{"formula": "silicon", "case": "W at an interstitial site, charge +1, spin 1/2, about C3v symmetry, nucleus: Si with 4 Si at 2.34 to 2.38 Å and 1 W at 2.50 Å, 2.5 Å from the atom with the most spin", "xc": "r2SCAN on HSE06 geometries", "remark": "sensitive to the k-mesh", "Voronoi spin population of the atom [electrons]": 0.004}